DFT results

compound	symmetry	system	theory	remark	result
rhombohedral Ru2CoNiAl4	R-3m	-	PBE	doubtful	density of states within about 0.4 eV of the Fermi level 0.238 states/eV per atom
Si4GeC3	P-43m	Ga substituting for Si, 1 in 16	PBEsol	-	density of states within about 0.4 eV of the Fermi level 0.184 states/eV per atom
tetragonal Zr2CuSe4	I41/amd	neutral Zr vacancy, supercell size: 28 atoms	vdW-DF-cx	-	density of states within about 0.4 eV of the Fermi level 0.204 states/eV per atom
monoclinic GeSi3C3Sn	Cm	P atom occupying a Si lattice site (next to 4 C), 8.33% P doping	PBEsol	-	density of states within about 0.4 eV of the Fermi level 0.141 states/eV per atom
rhombohedral Sn4As3	R-3m	neutral Sn vacancy (3-fold site), supercell size: 28 atoms	r²SCAN	-	density of states within about 0.4 eV of the Fermi level 0.342 states/eV per atom
HfWTi2O8	Cmm2	neutral Hf-on-Ti antisite (site 1 of 2), 24-atom cell	PBEsol	-	density of states within about 0.4 eV of the Fermi level 0.404 states/eV per atom; spin polarisation near the Fermi level 28.78 %; net spin moment of the cell 1.84 μB; largest spin moment on one atom 0.312 μB
MnP-type PtGe	-	Sn atom occupying a Ge lattice site, 1 in every 16 substituted	PBEsol	-	density of states within about 0.4 eV of the Fermi level 0.274 states/eV per atom
rhombohedral PtTe	R-3m	neutral Pt self-interstitial, supercell size: 28 atoms	PBEsol	-	density of states within about 0.4 eV of the Fermi level 0.463 states/eV per atom
orthorhombic TaMo3S8	Pmm2	-	rev-vdW-DF2	-	density of states within about 0.4 eV of the Fermi level 0.228 states/eV per atom
rhombohedral CoNiSi4	R-3m	-	PBE	-	density of states within about 0.4 eV of the Fermi level 0.220 states/eV per atom
orthorhombic TaSi3C3Sn	Pmm2	-	PBE	-	density of states within about 0.4 eV of the Fermi level 0.335 states/eV per atom
Fe2AlO4 spinel	Fd-3m	-	PBE+U	-	density of states within about 0.4 eV of the Fermi level 0.293 states/eV per atom; spin polarisation near the Fermi level -100 %; largest spin moment on one atom 4.145 μB
monoclinic ordered Ta0.5Nb0.5Si2	P2	-	PBEsol	-	density of states within about 0.4 eV of the Fermi level 0.306 states/eV per atom
hexagonal W2MoN3	P-6m2	-	r²SCAN	-	density of states within about 0.4 eV of the Fermi level 0.514 states/eV per atom
YAuSn	P63mc	Cd substituting for Au, 16.7% Cd	r²SCAN	-	density of states within about 0.4 eV of the Fermi level 0.304 states/eV per atom
hexagonal NbMoSe2S2	P-6m2	-	PBE	-	density of states within about 0.4 eV of the Fermi level 0.393 states/eV per atom
rhombohedral LaBiFe2O6	R3	Ti atom occupying a Fe lattice site (site 2 of 2), 12.5% Ti doping	PBEsol	-	density of states within about 0.4 eV of the Fermi level 0.382 states/eV per atom; spin polarisation near the Fermi level -90.37 %; net spin moment of the cell 22 μB; largest spin moment on one atom 3.554 μB
IrCo	R-3m	under -1.5% of biaxial strain in the (0001) plane ({111} on the underlying cubic axes)	PW91	not the ground state	density of states within about 0.4 eV of the Fermi level 1.349 states/eV per atom; spin polarisation near the Fermi level -15.84 %; largest spin moment on one atom 1.552 μB
monoclinic FeMo2Ni2	C2/m	-	LAK	not the ground state	density of states within about 0.4 eV of the Fermi level 0.731 states/eV per atom; spin polarisation near the Fermi level -11.32 %; largest spin moment on one atom 2.855 μB
hexagonal MnB2	P6/mmm	neutral N interstitial, supercell size: 24 atoms	PBE	not the ground state	density of states within about 0.4 eV of the Fermi level 0.442 states/eV per atom; spin polarisation near the Fermi level -0.81 %; net spin moment of the cell 12.41 μB; largest spin moment on one atom 1.957 μB
Hf3TiC4	P-1	Zr substituting for Hf (site 2 of 2), 1 in 12	PBEsol	-	density of states within about 0.4 eV of the Fermi level 0.155 states/eV per atom
orthorhombic ordered PtPdGe0.5Si0.5	Pmmm	neutral Pt vacancy, supercell size: 24 atoms	r2SCAN+rVV10	-	density of states within about 0.4 eV of the Fermi level 0.326 states/eV per atom
orthorhombic Ni2AlSb	Pmn21	-	optB88-vdW	doubtful: it relaxed to a cell whose proportions differ from the given one's by over 8%	density of states within about 0.4 eV of the Fermi level 0.383 states/eV per atom
Ba2CoWO6	Fm-3m	In substituting for Co, 1 in 4	PBE	doubtful	density of states within about 0.4 eV of the Fermi level 0.197 states/eV per atom; spin polarisation near the Fermi level -99.77 %